Calculated properties

With r2SCAN meta-GGA, we obtain for CaRhSn₅ (No. 123) a real part of the relative permittivity at 633 nm of -8.2 and an Im(ε) at 633 nm of 26.